First-principles data

| Crystal | Symmetry | Method | Remark | Mixing enthalpy (reference states: S and Se, both in space group P3121) [meV/atom] |
|---|---|---|---|---|
| SeS2 | No. 5 | PBE+D3(BJ) | doubtful: the cell and its end members may not have kept one structure | 25.14 |
| Se2S | No. 5 | rev-vdW-DF2 | doubtful: the cell and its end members may not have kept one structure | 23.61 |